Crystal; Case; Functional; Normal stress (at 18% strain) [GPa]; Normal stress (at 21% strain) [GPa]; Normal stress (at 22.5% strain) [GPa]; Normal stress (at 23.25% strain) [GPa]
Sc replacing Cu at the Σ5 [001](310) symmetrical tilt boundary of fcc Cu; one Sc atom per 0.20 nm² of boundary, pulled along its normal at 0 K with the lateral lattice held, 40-site bicrystal 3.6 Å across at its narrowest with boundaries 12 Å apart, strain counted from the clean bicrystal's length, tension positive; GGA-PBEsol; 18.4; 19.2; 19.4; 19.3